{"formula": "yttrium aluminum garnet (Y₃Al₅O₁₂)", "case": "Cr in an interstitial position", "xc": "DD-RSH-CAM", "remark": "a lower state may be missing; a charge may not be stable; the carriers may be the host's own; a further charge may be stable; this method missed its lab check", "highest stable defect charge state [e]": 5}
{"formula": "galena (PbS)", "sg": "Fm3̄m, cubic", "case": "Mo-on-Pb substitution", "xc": "hybrid DFT (HSE06)", "remark": "a further charge may be stable; this method missed its lab check", "highest stable defect charge state [e]": 1, "minimum stable charge q_min [e]": 0.00}
{"formula": "triclinic ordered GeSe₀.₇₅S₀.₂₅", "sg": "P1̄, triclinic", "case": "W in an interstitial position, ordered phase of the alloy", "xc": "r2SCAN+rVV10 with HSE06 band edges", "remark": "a lower state may be missing; a charge may not be stable; a further charge may be stable", "highest stable defect charge state [e]": 4, "minimum stable charge q_min [e]": -4}
{"formula": "tetragonal BaTiO₃", "case": "Gd-on-Ba substitution", "xc": "r2SCAN with HSE06 band edges", "remark": "the perfect host is probably unstable at 0 K; a further charge may be stable; this method missed its lab check", "highest stable defect charge state [e]": 1, "minimum stable charge q_min [e]": 0.00}
{"formula": "cubic ordered ZnSe₀.₂₅S₀.₇₅", "sg": "P4̄3m, cubic", "case": "W-on-Zn substitution, ordered phase of the alloy", "xc": "DD-RSH-CAM", "remark": "a charge may not be stable", "highest stable defect charge state [e]": 3, "minimum stable charge q_min [e]": -2}
{"formula": "tetragonal ordered Ga₀.₅Al₀.₅Sb", "sg": "P4̄m2, tetragonal", "case": "B-on-Sb substitution, ordered phase of the alloy", "xc": "DD-RSH-CAM", "remark": "a further charge may be stable", "highest stable defect charge state [e]": 0.00, "minimum stable charge q_min [e]": -2}
{"formula": "cubic ordered Mg₀.₁₂₅Zn₀.₈₇₅Se", "sg": "F4̄3m, cubic", "case": "Ba-on-Mg substitution, ordered phase of the alloy", "xc": "r2SCAN with HSE06 band edges", "highest stable defect charge state [e]": 1, "minimum stable charge q_min [e]": 0.00}
{"formula": "CuAu-I Ga₀.₅Al₀.₅As", "case": "Fe-on-Al substitution, ordered phase of the alloy", "xc": "DD-RSH-CAM", "remark": "this method missed its lab check", "highest stable defect charge state [e]": 0.00, "minimum stable charge q_min [e]": -1}